Calculated properties

hybrid DFT (HSE06) gives Li2 Mg1 Si1 Te4 (I-42m, tetragonal) a calculated smallest direct gap of 2.28 eV, a calculated E$_{g}$ (with SOC) of 2.04 eV, a density of 3.96 g/cm3 and an energy above the convex hull of competing phases of 13 meV/atom.

hybrid DFT (HSE06) gives B1 Cl1 H4 Na2 O4 (P4/nmm, tetragonal) a calculated smallest direct gap of 6.79 eV.

r2SCAN+U gives O6 Sc1 V2 (Cm, monoclinic) a calculated smallest direct gap of 0.70 eV.

hybrid DFT (HSE06) predicts that FeTi2O5 (Cmcm) has a calculated smallest direct gap of 1.83 eV.